First-principles data

Task: estimate the PET-OMat-S (machine-learned potential) result for tetragonal GeSi<sub>2</sub>C<sub>3</sub> [I-4m2, tetragonal].
Answer: volume 11.0 Å³/atom

Task: estimate the LDA result for a sheet of IrO2 (+2% biaxial strain in its plane).
Answer: work function 6.57 eV

Q: What does PET-OMAD-S (machine-learned potential) give for a 2D sheet of LiBiBr<sub>4</sub> (+1% in-plane biaxial strain)?
A: The energy relative to the unstrained cell is 0.646 meV/atom and the mean in-plane stress, positive in tension is 0.216 N/m.

Task: estimate the r²SCAN result for tetragonal Ba<sub>3</sub>ZrTi<sub>2</sub>Se<sub>9</sub> [P4mm, tetragonal].
Answer: formation energy -1.73 eV/atom

Task: estimate the MACE-MPA-0 (machine-learned potential) result for tetragonal PtPd<sub>2</sub>NiSi<sub>4</sub> [P4mm, tetragonal] (biaxially strained by -1.2% in the (001) plane).
Answer: volume 13.5 Å³/atom

Q: What does EAM (force field) give for tetragonal WMoCuAl<sub>5</sub> [P4/mmm, tetragonal] (biaxially strained by -1.5% in the (110) plane)?
A: The energy relative to the unstrained cell is 4.388 meV/atom and the mean in-plane stress, positive in tension is -2.961 GPa.

Task: estimate the GGA-PBE result for NiAs-type MnSe ((0001) in-plane biaxial strain of +3%, no out-of-plane cell relaxation).
Answer: net magnetic moment 0.00 μB/atom

Q: What does LDA give for rhombohedral ordered GaAs<sub>0.25</sub>Sb<sub>0.75</sub> [R3m, rhombohedral]?
A: The formation energy is -0.17 eV/atom.